First-principles data

In2Ga2SbAs3 (#156) | PET-OMat-S (machine-learned potential) | c44: 21.94 GPa | Hill-averaged Poisson ratio: 0.271 | calculated Vickers hardness (empirical relation): 3.981 GPa | isotropic aggregate V_P: 4.002 km/s | polycrystalline transverse sound velocity: 2.242 km/s | Θ_D (elastic): 243.8 K
intermetallic NiAg3 (#123) | EAM (force field) | c44: 52.72 GPa | Hill-averaged Poisson ratio: 0.353 | isotropic aggregate V_P: 3.988 km/s | polycrystalline transverse sound velocity: 1.900 km/s | Θ_D (elastic): 253.1 K
intermetallic BaCaAuAg (#216) | PBEsol | c44: 9.32 GPa | unscreened plasma energy averaged over polarisation directions: 4.459 eV | (ρλ)_avg over directions: 14.11 10⁻¹⁶ Ω m² | Hill-averaged Poisson ratio: 0.371 | isotropic aggregate V_P: 2.734 km/s | polycrystalline transverse sound velocity: 1.238 km/s
intermetallic MgAgIn (#216) | LDA | c44: 20.22 GPa | Hill-averaged Poisson ratio: 0.371 | isotropic aggregate V_P: 3.807 km/s | polycrystalline transverse sound velocity: 1.725 km/s | Θ_D (elastic): 208.4 K
Pb4SSe2Te (#123) | LDA | c44: 16.72 GPa | Hill-averaged Poisson ratio: 0.265 | isotropic aggregate V_P: 3.408 km/s | polycrystalline transverse sound velocity: 1.928 km/s | Θ_D (elastic): 210.9 K
Sr2CoZnO2Se2 (#156) | PBEsol (remark: not the ground state) | c44: 31.82 GPa | Hill-averaged Poisson ratio: 0.294 | isotropic aggregate V_P: 4.406 km/s | polycrystalline transverse sound velocity: 2.382 km/s | Θ_D (elastic): 293.4 K
GeSn9 (R3m) | PET-OMat-S (machine-learned potential) | c44: 17.58 GPa | Hill-averaged Poisson ratio: 0.271 | calculated Vickers hardness (empirical relation): 2.969 GPa | isotropic aggregate V_P: 3.424 km/s | polycrystalline transverse sound velocity: 1.920 km/s | Θ_D (elastic): 193.5 K
cesium cadmium antimonide (CsCdSb) (#129) | PET-MAD-S 1.6 (machine-learned potential) | c44: 8.05 GPa | Hill-averaged Poisson ratio: 0.260 | isotropic aggregate V_P: 2.484 km/s | polycrystalline transverse sound velocity: 1.415 km/s | Θ_D (elastic): 140.8 K
ilmenite magnesium metastannate | r²SCAN | c44: 78.32 GPa | highest zone-center phonon frequency of the computed cell: 641.0 1/cm | Hill-averaged Poisson ratio: 0.275 | isotropic aggregate V_P: 7.016 km/s | polycrystalline transverse sound velocity: 3.908 km/s | Θ_D (elastic): 577.7 K
MgPdCuGe (F-43m) | GAM | c44: 77.34 GPa | Hill-averaged Poisson ratio: 0.293
Hg5STe4 (#160) | Stillinger-Weber (force field) | c44: 13.97 GPa | Hill-averaged Poisson ratio: 0.350 | isotropic aggregate V_P: 2.879 km/s | polycrystalline transverse sound velocity: 1.384 km/s | Θ_D (elastic): 146.3 K
hexagonal diamond (carbon) | r²SCAN | c44: 485.9 GPa | highest zone-center phonon frequency of the computed cell: 1328 1/cm | Hill-averaged Poisson ratio: 0.064 | isotropic aggregate V_P: 18.39 km/s | polycrystalline transverse sound velocity: 12.55 km/s | Θ_D (elastic): 2283 K [experimental value: C (diamond, Fd-3m): Poisson's ratio 0.07 (indenter), longitudinal speed of sound 18200 m/s, or 18.2 km/s (natural diamond), transverse speed of sound 12.8 km/s, Debye temperature 1860 K (approximate)]
strontium calcium sulfide (SrCa3S4) (#123) | PET-OMAD-S (machine-learned potential) | c44: 29.63 GPa | Hill-averaged Poisson ratio: 0.229 | isotropic aggregate V_P: 6.003 km/s | polycrystalline transverse sound velocity: 3.560 km/s | Θ_D (elastic): 409.9 K
zirconium gallium silicide (Zr4GaSi) (#97) | MACE-MPA-0 (machine-learned potential) | c44: 76.71 GPa | Hill-averaged Poisson ratio: 0.268 | isotropic aggregate V_P: 5.365 km/s | polycrystalline transverse sound velocity: 3.020 km/s | Θ_D (elastic): 369.8 K
BaSrPdGa (R3m) | PET-MAD-S 1.6 (machine-learned potential) | c44: 6.39 GPa | Hill-averaged Poisson ratio: 0.323 | isotropic aggregate V_P: 2.791 km/s | polycrystalline transverse sound velocity: 1.427 km/s | Θ_D (elastic): 144.5 K
Ga4PAs2Sb (#121) | GFN1-xTB (tight binding) | c44: 38.29 GPa | Hill-averaged Poisson ratio: 0.286 | calculated Vickers hardness (empirical relation): 4.477 GPa | isotropic aggregate V_P: 4.503 km/s | polycrystalline transverse sound velocity: 2.464 km/s | Θ_D (elastic): 280.8 K
Ir4As4Se3S (#146) | PET-OMAD-S (machine-learned potential) | c44: 108.8 GPa | Hill-averaged Poisson ratio: 0.251 | isotropic aggregate V_P: 5.176 km/s | polycrystalline transverse sound velocity: 2.986 km/s | Θ_D (elastic): 382.7 K
intermetallic Co2PtAl3 (#123) | MACE-MPA-0 (machine-learned potential) (remark: doubtful: it relaxed to a cell whose proportions differ from the given one's by over 8%) | c44: 108.0 GPa | Hill-averaged Poisson ratio: 0.336 | isotropic aggregate V_P: 5.766 km/s | polycrystalline transverse sound velocity: 2.863 km/s | Θ_D (elastic): 411.6 K
calcium gold silver germanide (CaAuAgGe2) (#119) | PET-OMat-S (machine-learned potential) | c44: 25.85 GPa | Hill-averaged Poisson ratio: 0.353 | isotropic aggregate V_P: 3.543 km/s | polycrystalline transverse sound velocity: 1.689 km/s | Θ_D (elastic): 204.9 K
Na2LiWO3F3 (#146) | PBEsol | c44: 24.84 GPa | highest zone-center phonon frequency of the computed cell: 921.4 1/cm | Hill-averaged Poisson ratio: 0.281 | isotropic aggregate V_P: 4.297 km/s | polycrystalline transverse sound velocity: 2.371 km/s | Θ_D (elastic): 339.2 K
lanthanum palladium arsenide (LaPdAs) (#109) | SevenNet-l3i5 (machine-learned potential) | c44: 9.38 GPa | Hill-averaged Poisson ratio: 0.404 | isotropic aggregate V_P: 3.859 km/s | polycrystalline transverse sound velocity: 1.546 km/s | Θ_D (elastic): 183.0 K
Zr2ZnGe (P4/mmm) | PBEsol | c44: 64.84 GPa | unscreened plasma energy averaged over polarisation directions: 4.894 eV | in-plane Drude plasma frequency: 5.519 eV | c-axis unscreened plasma energy: 3.305 eV | (ρλ)_avg over directions: 9.683 10⁻¹⁶ Ω m² | basal-plane ρλ: 7.539 10⁻¹⁶ Ω m²
Zn2InAl2 (I4/mmm) | PET-MAD-S 1.6 (machine-learned potential) | c44: 13.73 GPa | Hill-averaged Poisson ratio: 0.373 | isotropic aggregate V_P: 3.998 km/s | polycrystalline transverse sound velocity: 1.797 km/s | Θ_D (elastic): 228.7 K
intermetallic CaPdAu6 (#139) | PET-MAD-S 1.6 (machine-learned potential) | c44: 36.84 GPa | Hill-averaged Poisson ratio: 0.395 | isotropic aggregate V_P: 3.078 km/s | polycrystalline transverse sound velocity: 1.284 km/s | Θ_D (elastic): 164.4 K